According to PBE+D2, niobia (Nb2O5) (P2/m) (remark: doubtful: it includes the strain energy of another functional's geometry) has an energy relative to the Pmm2 structure of -9.75 meV/atom.
At the GGA-PBE level, tetragonal lead titanium oxide (P4mm) (under uniaxial strain of +1.5% in the [110] direction) shows a theoretical band gap of 1.90 eV.
At the PET-OMat-S (machine-learned potential) level, InPtZn (Imma) (+2.4% uniaxial strain along [001]) shows an energy relative to the unstrained cell of 2.806 meV/atom and a uniaxial stress, positive in tension of 1.562 GPa.
According to r²SCAN, ScAl3N4 (Pmm2) (remark: without LO-TO splitting) has a highest zone-center phonon frequency of 762 cm⁻¹.
At the GGA-PBE level, Sn2Ge3Si3 (P3m1) (remark: without LO-TO splitting) shows a highest zone-center phonon frequency of 403 cm⁻¹.
According to MACE-MPA-0 (machine-learned potential), GeSn3O8 (P3) has a volume of 23.2 Å³ per atom.
At the PET-OMat-S+D3(BJ) (machine-learned potential) level, a sheet of ZrSSe shows a mean in-plane Young's modulus of the sheet of 70.99 N/m.
According to GGA-PBE, FeCoPtNi (Pmmm) (-2% biaxial strain in the (001) plane) has a volume of 12.2 Å³ per atom.
As measured, RbO (orthorhombic, Immm) has a density of 3.8 g/cm³ (298 K). According to r²SCAN, RbO (P6_3/mmc) has a density of 4.076 g/cm³, a mean distance to the nearest neighbour of 2.218 Å, a lattice constant a of 4.585 Å, a lattice constant c of 9.083 Å and a shortest distance from Rb to another atom of 2.756 Å.
At the LDA+U level, BaSrTi2O6 (P4/mmm) (on the lattice of BaSrHf2O6) (remark: doubtful) shows a hole mass (harmonic mean over directions) of 1.236 m_e.
According to GGA-PBEsol, ScInGa2O6 (R3) (under uniaxial strain of -1% in the [1-100] direction) has an energy relative to the unstrained cell of 0.808 meV/atom and a uniaxial stress, positive in tension of -2.232 GPa.
At the PBE+U level, t-hafnium dioxide shows a lowest optical phonon at the zone centre (negative if imaginary) of -33.99 cm⁻¹.
According to PET-OMAD-S (machine-learned potential), molybdenum diphosphide (MoP2) (P6_3/mmc) has a lowest optical phonon at the zone centre (negative if imaginary) of 90.58 cm⁻¹.
At the LAK level, an isolated sheet of SnGePCl (biaxially strained in plane by +1.5%) shows a mean electron effective mass of 0.27 electron masses.
In experiments on unstrained SiC (4H, P63mc), the band gap is 3.2 eV (indirect). At the GGA-PBEsol level, 4H-silicon carbide ((0001) biaxial strain, ε = -1.5%) shows a theoretical band gap of 2.00 eV.
At the GGA-PBE level, Cu2AlGaO4 (P-3m1) shows a lattice constant a of 2.951 Å, a lattice constant c of 11.50 Å, a density of 5.510 g/cm³, a mean distance to the nearest neighbour of 1.902 Å, a shortest distance from Ga to its first shell of neighbours of 1.998 Å and a longest distance from Ga to its first shell of neighbours of 1.998 Å.
According to GGA-PBE, germanium difluoride (GeF2) (P2_12_12_1) has a hole mass (harmonic mean over directions) of 2.403 m_e.
According to PBE0@PBE, an isolated sheet of BO2N (uniaxially strained in-plane by -1%, normal to a shortest lattice vector) has a theoretical band gap of 3.14 eV.
At the GGA-PBE level, YAl3B2N6 (P3m1) (on the lattice of InAl3B2N6) shows a hole mass (harmonic mean over directions) of 0.810 m_e.
According to GGA-PBE, Nb3VC2 (P3m1) ([0001]–[11-20] shear strain: +2.4%) has a lowest optical phonon at the zone centre (negative if imaginary) of 42.03 cm⁻¹.
At the DFT-LDA level, HgCl (I4/mmm) (on the lattice of HgBr) shows a lowest optical phonon at the zone centre (negative if imaginary) of 35.64 cm⁻¹.
At the GGA-PBE level, Ag3Cu3Sn2 (Pmm2) shows a formation energy of 0.06 eV per atom.
At the EAM (force field) level, PtNi3Cu2Al4 (P3m1) ((10-10) biaxial strain, ε = +0.5%) shows an energy relative to the unstrained cell of 0.177 meV/atom and a mean in-plane stress, positive in tension of 0.384 GPa.
At the r²SCAN level, H2ZnSO5 (P-1) (-3.6% biaxial strain parallel to (100), zero out-of-plane strain) shows a mean electron effective mass of 0.49 electron masses.